First-principles data

Compound  Space group  System  Method  Result
dibromodichlorosilane  #15  -  r²SCAN+rVV10  calculated band gap 5.0 eV
V6Ga2C4S  #156  no spin  r2SCAN  density 6.05 g/cm³; cohesive energy 5.75 eV/atom; states at Fermi level 0.50 per eV per atom
Pt3Cd  Cmmm  (021) surface  r2SCAN  surface energy 1.4 J/m2
Ti2Ta2In  #166  (10-14) surface  r2SCAN  surface energy 2.0 J/m2